With r2SCAN, we obtain for LaAuZn (space group P-6m2) an abs. cross section per particle volume (small sphere in water, 400–700 nm) of 31 μm²/μm³ and an abs. cross section per particle volume (small sphere in water, 700–1350 nm) of 4.4 μm²/μm³.
Calculations on tetragonal CaYSi₄ (space group I4̄m2, #119) with r2SCAN yield an abs. cross section per particle volume (small sphere in water, 400–700 nm) of 17 μm²/μm³ and an abs. cross section per particle volume (small sphere in water, 700–1350 nm) of 5.0 μm²/μm³.
With r2SCAN, we obtain for orthorhombic V₃GeN (space group Cmcm, #63) an abs. cross section per particle volume (small sphere in water, 400–700 nm) of 16 μm²/μm³ and an abs. cross section per particle volume (small sphere in water, 700–1350 nm) of 4.1 μm²/μm³.
With r2SCAN, we obtain for tetragonal Zr₂AgAu (space group P4mm, #99) an abs. cross section per particle volume (small sphere in water, 400–700 nm) of 12 μm²/μm³ and an abs. cross section per particle volume (small sphere in water, 700–1350 nm) of 4.5 μm²/μm³.
Calculations on HfZr2O (space group Pnna) with r2SCAN yield an abs. cross section per particle volume (small sphere in water, 400–700 nm) of 15 μm²/μm³ and an abs. cross section per particle volume (small sphere in water, 700–1350 nm) of 4.6 μm²/μm³.
With r2SCAN, we obtain for YPdAs2 (space group I4/mmm) an abs. cross section per particle volume (small sphere in water, 400–700 nm) of 19 μm²/μm³ and an abs. cross section per particle volume (small sphere in water, 700–1350 nm) of 5.7 μm²/μm³.
With r2SCAN, we obtain for rhombohedral ScMg₃Pd₃ (space group R3m, #160) an abs. cross section per particle volume (small sphere in water, 400–700 nm) of 26 μm²/μm³ and an abs. cross section per particle volume (small sphere in water, 700–1350 nm) of 4.0 μm²/μm³.
With r2SCAN, we obtain for orthorhombic La₃Pd₄Ga₄ (space group Immm, #71) an abs. cross section per particle volume (small sphere in water, 400–700 nm) of 26 μm²/μm³ and an abs. cross section per particle volume (small sphere in water, 700–1350 nm) of 6.0 μm²/μm³.